* tetragonal Fe₂InTi [P4/mmm, No. 123]: PBEsol lowest optical phonon at the zone centre (negative if imaginary) 117.7 cm⁻¹
* cubic GaLi₃N₂ [Ia3̄, No. 206], (110) in-plane biaxial strain of -1%: PBEsol lowest optical phonon at the zone centre (negative if imaginary) 147.9 cm⁻¹, mean electronic relative permittivity 5.130, long-wavelength refractive index (mean over directions) 2.265
* monoclinic Ba₂O₆PbW [C2/m, No. 12]: optB88-vdW lowest optical phonon at the zone centre (negative if imaginary) 74.66 cm⁻¹
* NaZnBiSb [I4/mmm]: PBEsol lowest optical phonon at the zone centre (negative if imaginary) -40.71 cm⁻¹
* hexagonal GaPdZr [P6₃/mmc, No. 194]: PBEsol lowest optical phonon at the zone centre (negative if imaginary) 92.88 cm⁻¹
* tetragonal NiPdSi [P4/nmm, No. 129]: SevenNet-l3i5 (machine-learned potential) lowest optical phonon at the zone centre (negative if imaginary) 85.68 cm⁻¹
* cubic KO₆SnTa₂ [Fm3̄m, No. 225]: MACE-MPA-0 (machine-learned potential) lowest optical phonon at the zone centre (negative if imaginary) -74.63 cm⁻¹
* monoclinic ordered CdSnSb₁.₅P₀.₅ [C2, No. 5]: PET-MAD-S 1.6 (machine-learned potential) lowest optical phonon at the zone centre (negative if imaginary) 42.57 cm⁻¹
* monoclinic B₂CaPb₂Se₆ [C2/m, No. 12]: PET-OMat-S (machine-learned potential) lowest optical phonon at the zone centre (negative if imaginary) -54.67 cm⁻¹
* orthorhombic Ag₂Nb [Immm, No. 71]: LDA lowest optical phonon at the zone centre (negative if imaginary) 96.88 cm⁻¹
* Cs4Sr2Cl4IBr3 [Amm2]: PBEsol lowest optical phonon at the zone centre (negative if imaginary) -25.89 cm⁻¹, onset of strong absorption (10 per μm) 5.259 eV, refractive index at 193 nm 2.133
* tetragonal Ge₂MoNb₂ [P4/mbm, No. 127]: HSE06 lowest optical phonon at the zone centre (negative if imaginary) 93.86 cm⁻¹